Within LDA (VWN), B2 CoSi is found to have a density of states within about 0.4 eV of the Fermi level of 0.794 states/eV per atom, a spin polarisation near the Fermi level of -18.83 % and a largest spin moment on one atom of 0.342 μB. Within HSE06 hybrid DFT, AuIn2 in Fm-3m is found to have a density of states within about 0.4 eV of the Fermi level of 0.281 states/eV per atom.